A Mg dopant on a Ta site in L12 TaRh3 (#221) (1 out of 8) was studied in HSE12s, where its density of states within about 0.4 eV of the Fermi energy equals 0.384 states/eV per atom.
Within LDA, a neutral Rh-on-Ge antisite in Mg2RhAl4Ge2 (C2/m) (36-atom cell) is found to have a density of states within about 0.4 eV of the Fermi energy of 0.235 states/eV per atom.
Within PET-MAD-S 1.6 (machine-learned potential), Li2Cu6ZrTiTe8 (#216) is found to have an E_form of -0.56 eV/atom.
Within r²SCAN, a neutral vacancy on the Se sublattice (next to 3 Ca, 2 Ge and 1 Sn) in Ca2SnGeSe4 (#10) (supercell size: 32 atoms) is found to have an average outward displacement of the defect's nearest neighbors of -0.035 Å and a displacement d_max of the most displaced host atom of 0.629 Å.